{"formula": "Ba5AgZn4", "sg": "P4/mmm", "xc": "r2SCAN+SOC", "V/N [Å3/atom]": 34}
{"formula": "Zn3BeN2O", "sg": "P4/mmm", "xc": "HISS", "compression modulus [GPa]": 166}
{"formula": "Pd3Al", "sg": "I4/mmm", "xc": "PET-MAD-S 1.6 (machine-learned potential)", "compression modulus [GPa]": 156}
{"formula": "Nb3W2Mo4", "sg": "P-3m1", "xc": "MACE-MPA-0 (machine-learned potential)", "formation enthalpy [eV/atom]": -0.1}
{"formula": "Ga7N5P2", "sg": "I-4m2", "case": "-2% uniaxial strain along [001]", "xc": "DFT (r2SCAN)", "mean transverse normal strain [%]": 0.692}
{"formula": "SrNiSO6", "sg": "P312", "case": "under biaxial strain of +0.5% in the (0001) plane", "xc": "hybrid DFT (HSE06)", "cell length a [Å]": 4.700, "c-axis length [Å]": 5.357, "mass density [g/cm^3]": 4.445, "avg. NN distance r_NN [Å]": 1.765, "minimum first-shell coordination distance d_min of Ni [Å]": 1.854, "distance from nickel to the furthest atom in its first coordination sphere [Å]": 1.854}
{"formula": "hexagonal tungsten carbide", "sg": "P-6m2", "case": "+1.5% (11-20) biaxial strain, out-of-plane dimension fixed", "xc": "DFT (LDA)", "density of states within about 0.2 eV of the Fermi energy [states/eV per atom]": 0.148, "strain energy [meV/atom]": 14.59, "average in-plane stress (σ_xx + σ_yy)/2 (tensile > 0) [GPa]": 15.09}
{"formula": "RuCu8", "sg": "I4/mmm", "xc": "MACE-MPA-0 (machine-learned potential)", "lowest zone-center optical phonon frequency (negative if imaginary) [cm-1]": 122.5}
{"formula": "Ba4Pt2AuZn", "sg": "P-6m2", "case": "under biaxial strain of +0.8% in the (11-20) plane", "xc": "DFT (r2SCAN)", "V/N [Å3/atom]": 40}
{"formula": "RbCaCl3", "sg": "P4/mbm", "xc": "hybrid DFT (HSE06)", "computed band gap [eV]": 6.5}
{"formula": "L12 FePd3", "sg": "Pm-3m", "case": "uniaxial strain ε = -0.8% along [110]", "xc": "hybrid DFT (HSE06)", "computed band gap [eV]": 0.0, "lab value": "unstrained FePd3 (Pm-3m): band gap 0 eV (a metal, no gap)"}
{"formula": "Ge2H6O2Te", "sg": "Cmcm", "xc": "rVV10", "effective mass of electrons [m₀]": 0.40}